crystal  space group  case  theory  remark  result
hydroxylated α-Al2O3(0001) surface with 15.3 bridging OH groups per nm²  -  band of the Al-O stretch of OH bonded to two Al and Hf (mixed with the motion of the slab's own bonds; Hf-O stretch of OH bonded to Hf; one mode per cell) at the reacting site after the step O-HfCl3* + H2O → O-HfCl2(OH)* + HCl (earlier: HfCl4 binds at O-H and loses Cl as HCl), simulation cell of 1.4 nm²  DFT (PBEsol)  such values missed their lab check in r2SCAN+rVV10; the product may have lower forms; less sure, as it couples to atoms that were held  ω_harm 625 cm-1
Ni1 Te1  R-3m  relaxed using the r2SCAN functional  LAK + Boltzmann transport with a constant mean free path  the same calculation in r2SCAN missed its lab check; without dispersion, so weakly bound layers or chains may lie too far apart  ordinary low-field Hall coefficient R_H for B ∥ a at 295 K (negative for electrons) 1.83 ×10⁻¹⁰ m³/C; low-field ordinary Hall coefficient R_H at 295 K for B ∥ c 2.40 ×10⁻¹⁰ m³/C; direction-averaged ordinary low-field Hall coefficient R_H at 295 K (negative for electrons) 2.02 ×10⁻¹⁰ m³/C
a-Si3N4 surface bearing 4.3 NH2 groups and 4.3 NH groups per nm²  -  reaction [C2H3O2]* + Hf(OtBu)4 → OtBu* + [C2H3O2]Hf(OtBu)3 (Hf(OtBu)4 = tetrakis(tert-butoxo)hafnium) at a full inhibitor layer of acetic acid (bound by AcOH + NH2* → C2H3O2* + NH3; 4.3 per nm²), supercell area 1.16 nm², p_gas = 10 Pa  transition-state theory on ωB97M-V//r²SCAN+rVV10  not checked against measurements; a higher saddle may lie on the way; crowded by its periodic images; from a constrained structure, not a true saddle; its edge-sharing tetrahedra may be unusually reactive; one patch of a glass that a learned potential made; the slab has a lower form; with estimated vibrations  log10 k_fwd (k_fwd in s⁻¹, adsorbed reactant) at 250 °C -14.8
N-doped diamond (Fd-3m) with [N] = 1.4×10²¹ cm⁻³ (0.781 at.% on C sites)  -  periodic impurity array (q = 0), undoped r2SCAN latt. params., site sym. 3m, w/o SOC  HSE06 on r²SCAN geometries  not checked against measurements  ΔE on doping, lowest split VBM level (minority spin) -0.047 eV; minority-spin spectral weight of the lowest level of the split valence band edge 66 %; energy shift on doping of the second-lowest component of the split valence band maximum in the minority-spin channel 0.110 eV; 2nd-lowest E_v sublevel spectral weight (minority spin) 31 %
dissociative electron attachment to gas-phase RuHCl2 yielding Cl⁻ and RuHCl  -  -  CCSD(T)//ωB97X-D3(BJ)  not checked against measurements; a ground state's spin is unsure  thermochemical onset at 0 K 0.29 eV
amorphous ternary oxide containing gallium and zinc in a mole ratio of 1 to 5  -  Zn atom (with a share of the trapped electrons; neighbours O at 1.96 and 2.05 Å; nearest metal Zn at 2.41 Å; 4.02 Å from the defect) at interstitial H (charge -1; as a hydroxyl; nearest metals Zn at 2.4 Å, Zn at 2.4 Å, Zn at 2.6 Å, Zn at 2.6 Å and Zn at 2.7 Å)  HSE06 ΔSCF on r²SCAN geometries  not checked against measurements; a learned potential made the glass; metals trap two of the electrons, and in HSE06 such forms are almost never as stable as charge +1; includes a lasting rearrangement of the glass; without the cell's charged background, about 0.2 eV higher per unit of positive charge  ΔBE(Zn 2p) relative to the Zn mean in the defect-free film 0.09 eV
α-quartz SiO2  P3221  C on Si's site next to Mg on Si's site, charge -1, spin 1/2, about C1 symmetry, nucleus: Si with 4 O at 1.60 to 1.66 Å, 1.66 Å from the atom with the most spin  DD-PBE0 on HSE06 geometries  -  net spin within the atom's Voronoi cell -0.002 electrons
CH3CH2CH2 adsorption on Ru/Si-terminated CsCl-type RuSi(110)  -  -  r²SCAN+rVV10//rev-vdW-DF2  the same calculation in rev-vdW-DF2 missed its lab check  formation energy with CH4(g) and H2(g) as reference states 1.91 eV
bond-breaking step that turns adsorbed CH3CNHCH2 into adsorbed CH3CNCH2 plus hydrogen adatom on Ni/Si-terminated NiSi(111)  -  -  harmonic transition-state theory on r²SCAN+rVV10//rev-vdW-DF2  the same calculation in rev-vdW-DF2 missed its lab check on barriers  log10 of the forward rate constant in s⁻¹ at 200 °C 2.9; log10 of the forward rate constant in s⁻¹ at 300 °C 4.5; log10 of the forward rate constant in s⁻¹ at 400 °C 5.6; 300 °C reverse rate constant per site at unit coverages, log10(k/s⁻¹) -0.1
N1 Zr1  Fm-3m  nickel diffusion via vacancies, substituting for Zr, as a complex with a vacant Zr site  r2SCAN meta-GGA  -  Bader charge of Ni in the lowest-energy configuration 0.36 e; magnetic moment of the nickel atom in the minimum-energy configuration 0.0 μB; relaxation volume in the lowest-energy state -3.9 Å3; shortest Ni-N distance in the lowest-energy state 1.97 Å; shortest Ni-Zr distance in the lowest-energy state 2.54 Å
otherwise H-covered Si0.25Ge0.75(001)-2×1  -  band of the Si-Si stretch of SiH3 bonded to Si (mixed with the motion of the slab's own bonds; 2 modes per cell) at the reacting site after the step Si2H6(g) → SiH3* + SiH3* (at the two atoms of one dimer (bare Si and bare Si)), 2.5 nm² cell  DFT (PBEsol)  not checked against measurements; the product may have lower forms; rough, from few k-points  infrared intensity per cell, sum of the two in-plane polarizations 4.7 km/mol
the reaction CH3NH2* → CH2NH2* + H* on Mo(111)  -  -  r²SCAN+rVV10//rev-vdW-DF2  not checked against measurements  ΔE_rxn (species adsorbed separately) -0.43 eV
near-interface nitrogen vacancy in the hBN/monolayer WSe2 heterostructure  -  1.9 Å into the h-BN from interface 1, total charge +1, reaction: the N vacancy + H2 → 2 H on its cations  HSE06+D3(BJ)  one path at one site in one model; an end point may not be fully relaxed; may include a change elsewhere in the stack; not checked against measurements  activation energy of the forward reaction 0.14 eV; reverse reaction barrier 2.00 eV; energy difference between final and initial states, E_f − E_i -1.87 eV
(101)-oriented Hf1 Si1 surface  Pnma  outer planes as cut: Hf/HfSi/Si/Si at depths of 0.0/1.1/1.5/2.3 Å, axes: 6.9 × 3.8 × 5.2 Å  optB88-vdW//rev-vdW-DF2  not checked against measurements  E_surf 2.45 J/m2
bromellite (BeO)  -  zinc-for-beryllium substitution (Zn_Be)  DD-RSH-CAM  the host's gap may be too wide  (0/-2) charge transition level above the VBM 10.14 eV; (0/-2) charge transition level below the CBM 1.54 eV
Ga1 In1 O4 Zn1  R3m  iridium-for-gallium substitution (Ir_Ga)  DD-RSH-CAM  spin-orbit coupling matters here, and is left out; less sure for a partly filled d or f shell; the host's gap may be too wide  (+2/+1) charge transition level above the VBM 1.63 eV; (+2/+1) charge transition level below the CBM 2.84 eV; (+1/0) charge transition level above the VBM 2.72 eV; (+1/0) charge transition level below the CBM 1.74 eV; (0/-1) charge transition level above the VBM 4.19 eV; (0/-1) charge transition level below the CBM 0.28 eV
gas-phase dissociative electron attachment e⁻ + ZrCl3(OPh) → ZrCl2(OPh) + Cl⁻  -  -  PBE0-D3(BJ)//ωB97X-D3(BJ)  not checked against measurements  thermochemical onset at 0 K 1.42 eV
Rh  Fm-3m  decohesion at a (111) layer of beryllium atoms substituting for rhodium, Be areal density 4.0 nm⁻², i.e. 1 per 4 in-plane primitive cells, uncharged cell, interlayer spacing 2.19 Å at the cut  r²SCAN+rVV10 on r²SCAN geometries  not checked against measurements  W_sep(with Be) − W_sep(pure) per Be atom for rigid cleavage -0.04 eV; critical stress σ_c for rigid cleavage, estimated at the r²SCAN peak-stress opening 36.5 GPa; estimated change in peak cohesive stress (σ_max − σ_max,pure)/σ_max,pure at the r2SCAN peak-traction opening -1.5 %
(10-14) surface of MgCl2  -  reaction Mg* + 2 Cl* + 2 CO(g) → Mg vacancy + MgCl2(CO)2(g) at a top Mg atom (originally bonded to 5 Cl), cell area 1.56 nm²  rev-vdW-DF2//r²SCAN+rVV10  not checked against measurements  overall reaction energy, normalised to the number of atoms removed 2.25 eV
4H-SiC  P63mc  C on Si's site next to interstitial H, on the hexagonal site of Si, net spin 0 μB at charge +1 and 1 μB at charge 0, in a metastable form at charge +1  r2SCAN meta-GGA  such values missed their lab check  energy released on relaxing charge state +1 from the equilibrium geometry of charge state 0 to its own 0.32 eV; Huang–Rhys S of the final charge state +1 after a vertical transition at the geometry of charge state 0 3.7; effective mode energy in charge state +1, one-dimensional +1/0 configuration coordinate 78 meV; energy released on relaxing charge state 0 from the equilibrium geometry of charge state +1 to its own 0.31 eV; Huang–Rhys S of the final charge state 0 after a vertical transition at the geometry of charge state +1 3.7; effective mode energy in charge state 0, one-dimensional +1/0 configuration coordinate 76 meV
the gas-phase reaction ZnCl(OMe) → ZnCl + OMe  -  -  a collision-limit estimate on ωB97M-V//PBE0-D3(BJ)  not checked against measurements  upper-limit estimate of log10(k_∞ / s⁻¹) at T = 200 °C -19.0; upper-limit estimate of log10(k_∞ / s⁻¹) at T = 300 °C -12.6; upper-limit estimate of log10(k_∞ / s⁻¹) at T = 400 °C -8.1
first transition state in the aqueous cleavage of the Si-O bond of Si(NHSiH3)2(OH)-OSiH3 (a cluster model of silicon oxynitride) by H3PO4  -  3 further explicit waters, etchant at 1 mol/L, associative path; at this point: Si-O forms  ωB97M-V/SMD//B3LYP-D4  -  bond order (Wiberg) of the Si–O linkage to the departing fragment 0.63; partial charge on the central Si from IAO population analysis 1.81 e; IAO charge on the leaving O -1.02 e; WBI of the forming Si–O bond 0.24
gaseous WF4(OSiMe3)  -  name: tetrafluoro(trimethylsiloxo)tungsten  ωB97M-V//ωB97X-D3(BJ)  not checked against measurements  ionization energy (adiabatic) 7.46 eV
Hf1 O2  -  O recoil, monoclinic baddeleyite structure, axes a < b < c, β = 99°, bonded to 4 Hf, 192-atom cell at 0 K, kicked along [0.17 -1 0.28], 30° from pointing at a bonded neighbour, on a line that passes 1.1 Å from the Hf atom 1.9 Å ahead, one trajectory after a recoil of 35.7 eV  r²SCAN molecular dynamics  -  PKA kinetic energy at t = 27.34 fs 0.14 eV; PKA kinetic energy at t = 41.64 fs 2.06 eV; PKA kinetic energy at t = 61.53 fs 1.19 eV; PKA kinetic energy at t = 93.53 fs 0.37 eV; PKA kinetic energy at t = 139.62 fs 0.62 eV; PKA kinetic energy at t = 208.91 fs 0.16 eV